Suzuki-type Li6VCl8, point defect v_Li⁰, 30-atom cell / LDA / computed HOMO-LUMO gap 0.000 eV
Bi1 K1 Zn1 [#129], point defect Bi_Zn⁰, 24-atom cell / r²SCAN / computed HOMO-LUMO gap 0.000 eV
W2SSe3 [P3m1], neutral W vacancy (next to 3 S and 3 Se), 24-atom cell / HSE06 (remark: doubtful: the moment doesn't fit the electron count, so bands are partly filled on this k-mesh) / computed HOMO-LUMO gap 0.000 eV / total spin moment m_s of the cell 1.5 μ_B / maximum site-projected spin moment 0.144 μ_B
Ca1 Ga2 P2 [#194], point defect V_Ca⁰, 30-atom cell / PBE / computed HOMO-LUMO gap 0.000 eV
S4 Sn1 Zr1 [#10] / vdW-DF-C09 / computed HOMO-LUMO gap 0.000 eV
As1 Ga6 P5 [#156], point defect V_P⁰ (site 3 of 5), 36-atom cell / LDA / computed HOMO-LUMO gap 0.000 eV
As1 In4 P1 Sb2 [#6], point defect As_Sb⁰ (site 2 of 2), 32-atom cell / HSEsol / computed HOMO-LUMO gap 0.117 eV
Cd1 O4 Zn3 [#156], point defect Ga_Zn (site 3 of 3), under +0.75% of biaxial strain in the (0001) plane, 16.7% Ga / PBEsol / computed HOMO-LUMO gap 0.000 eV